Computed values

We ran BEEF-vdW + harmonic transition-state theory on rescaled rev-vdW-DF2 geometries and vibrations on out-diffusion of H at Si-terminated MnP-structured RhSi(011) (axes b < a < c, the most weakly bound atom of an adsorbed layer of 10.1 H atoms/nm² (8 per cell), with the others left on the surface, from its most stable site 2.15 to 4.3 Å deep to that up to 2.15 Å deep, no tunneling) (remark: not checked against measurements) and found that its log10 of the rate constant in s⁻¹ (200 °C) is 9.9, its log10 of the rate constant in s⁻¹ (300 °C) is 10.5 and its log10 of the rate constant in s⁻¹ (400 °C) is 11.0.